gas-phase dissociative ionization e⁻ + WOCl4(SMe2) → WCl4(SMe2) + O⁺ + 2 e⁻
functional: B2GP-PLYP-D3(BJ)//ωB97X-D3(BJ)
remark: not checked against measurements
0 K thermochemical threshold energy: 19.67 eV

gas-phase DEA reaction MoO2Cl2(AsH3) + e⁻ → MoOCl2(AsH3) + O⁻
functional: r2SCAN-D4//ωB97X-D3(BJ)
remark: not checked against measurements; a ground state's spin is unsure
0 K thermochemical threshold energy: 4.52 eV

gas-phase dissociative ionization e⁻ + AuMe(CO) → AuMe⁺ + CO + 2 e⁻
functional: ωB97M-V//ωB97X-D3(BJ)
remark: not checked against measurements
0 K thermochemical threshold energy: 10.62 eV

gas-phase ion-pair formation e⁻ + Ir(hfac)(CO)2 → Ir(CO)2⁺ + hfac⁻ + e⁻, hfac: hexafluoroacetylacetonato
functional: r2SCAN-D4//ωB97X-D3(BJ)
remark: not checked against measurements; a ground state's spin is unsure
0 K thermochemical threshold energy: 9.35 eV

gas-phase dissociative electron attachment e⁻ + SH(NEtMe) → SH⁻ + NEtMe
functional: PBE0-D3(BJ)//ωB97X-D3(BJ)
remark: not checked against measurements
0 K thermochemical threshold energy: 0.22 eV

gas-phase ion-pair formation e⁻ + GeCl3(NEt2) → GeCl2(NEt2)⁺ + Cl⁻ + e⁻
functional: r2SCAN-D4//ωB97X-D3(BJ)
remark: not checked against measurements
0 K thermochemical threshold energy: 7.37 eV

gas-phase dissociative electron attachment e⁻ + W(OMe)3 → W(OMe)2⁻ + OCH3
functional: B2GP-PLYP-D3(BJ)//ωB97X-D3(BJ)
remark: not checked against measurements
0 K thermochemical threshold energy: 3.79 eV

the gas-phase dissociative ionization e⁻ + MoO(acac)2 → Mo(acac)2⁺ + O + 2 e⁻, acac: acetylacetonato
functional: ωB97M-V//ωB97X-D3(BJ)
remark: not checked against measurements
0 K thermochemical threshold energy: 12.02 eV

dissociative (e,2e) reaction of gas-phase SiOF leading to neutral SiF and the O⁺ ion
functional: B2GP-PLYP-D3(BJ)//ωB97X-D3(BJ)
remark: not checked against measurements
0 K thermochemical threshold energy: 19.30 eV

Cl-loss channel forming CrO2(NH2)⁻ in DEA to gaseous CrO2Cl(NH2)
functional: CCSD(T)//ωB97X-D3(BJ)
remark: not checked against measurements; some of this molecule's thresholds have a large triples correction
0 K thermochemical threshold energy: 1.38 eV

the gas-phase ion-pair formation e⁻ + TiF3(NH3) → TiF3⁻ + NH3⁺ + e⁻
functional: CCSD(T)//ωB97X-D3(BJ)
remark: not checked against measurements; spin-contaminated
0 K thermochemical threshold energy: 10.21 eV

gas-phase dissociative ionization e⁻ + GeMeI3 → GeI3⁺ + CH3 + 2 e⁻
functional: r2SCAN-D4//ωB97X-D3(BJ)
remark: not checked against measurements
0 K thermochemical threshold energy: 10.32 eV

gas-phase DEA reaction BOI + e⁻ → BI + O⁻
functional: PBE0-D3(BJ)//ωB97X-D3(BJ)
remark: not checked against measurements
0 K thermochemical threshold energy: 7.14 eV

the gas-phase dissociative ionization e⁻ + Mg(NH2)(NEtMe) → Mg(NEtMe) + NH2⁺ + 2 e⁻
functional: PBE0-D3(BJ)//ωB97X-D3(BJ)
remark: not checked against measurements
0 K thermochemical threshold energy: 14.49 eV

the gas-phase ion-pair formation e⁻ + MoO(Me-amd) → Mo(Me-amd)⁺ + O⁻ + e⁻, Me-amd: N,N'-dimethylacetamidinato
functional: ωB97M-V//ωB97X-D3(BJ)
remark: not checked against measurements; unsure, as CCSD(T) disagrees
0 K thermochemical threshold energy: 10.79 eV

gas-phase DEA reaction NH2Cl + e⁻ → NHCl + H⁻
functional: ωB97M-V//ωB97X-D3(BJ)
remark: not checked against measurements
0 K thermochemical threshold energy: 3.12 eV